Q: What does r2SCAN+rVV10 give for Hf2Sr3O7 [Ccce, #68]?
A: The net moment is 0.00 μB per atom.

Q: What does r2SCAN meta-GGA give for Fe4TbC [P6/mmm, #191]?
A: The density is 8.44 g/cm³, the energy above competing phases is 87 meV/atom and the states at Fermi level is 0.36 per eV per atom.

Task: estimate the r2SCAN meta-GGA result for TaIrO4 [I41md, #109].
Answer: lattice thermal conductivity along a at 300 K by the Boltzmann equation in r2SCAN 14.52 W/(m K), lattice thermal conductivity along b at 300 K by the Boltzmann equation in r2SCAN 14.52 W/(m K), lattice thermal conductivity along c at 300 K by the Boltzmann equation in r2SCAN 12.76 W/(m K), free path beyond which half of the heat is carried at 300 K by the Boltzmann equation in r2SCAN 86.9 nm, mean lattice thermal conductivity with one isotope of each element at 300 K by the Boltzmann equation in r2SCAN 13.96 W/(m K) and share of the heat-carrying phonons' scattering that is by four-phonon collisions at 300 K by the Boltzmann equation in r2SCAN 4.0 %

Q: What does r2SCAN meta-GGA give for TaZr3C2N2 [R-3m, #166]?
A: The resistivity at 300 K is 19.0 μΩ cm.

Task: estimate the r2SCAN meta-GGA result for AuAgK2 [Cmcm, #63].
Answer: energy of formation -0.18 eV per atom

Task: estimate the r2SCAN+rVV10 result for CaSr2As2 [Ibam, #72].
Answer: net moment 0.00 μB per atom

Task: estimate the r2SCAN+U result for a (310) slab of Fe4MnZnO8 [F-43m, #216].
Answer: surface energy 1.40 J/m²

Q: What does r2SCAN's bands fitted to HSE06's (with spin-orbit coupling) give for Ga2SiS [I-42d] (temperature: 900, bands: hse06, carriers: holes, doping: 19)?
A: The band gap of the bands used, in HSE06 with spin-orbit coupling is 2.07 eV.

Task: estimate the DD-r2SCANH with spin-orbit coupling result for InAsO3 [R3m, #160].
Answer: excess of the least direct gap over the band gap by DD-r2SCANH 0.83 eV

Q: What does r2SCAN meta-GGA give for Al4V2Sc [I4/mmm, #139]?
A: The width of the hyperbolic range of photon energy is 0.00 eV, the chroma C* is 8, the lightness L* is 79, the redness a* is -5, the yellowness b* is 6 and the least plasma energy over polarisations is 1.86 eV.

Task: estimate the r2SCAN meta-GGA result for CrB-type ScSi [Cmcm, #63] (wavelength: 190, thickness: 10).
Answer: yellowness b* -4, chroma C* 4, share of sunlight that a flat surface absorbs 50 %, transmittance of daylight through a film 10 nm thick 32 %, width of the hyperbolic range of photon energy 0.42 eV and contrast of the reflectance between polarisations at 190 nm 4 points

Task: estimate the r2SCAN+rVV10 result for ZrMg2Sc3 [P4/mmm, #123].
Answer: energy of formation -0.02 eV per atom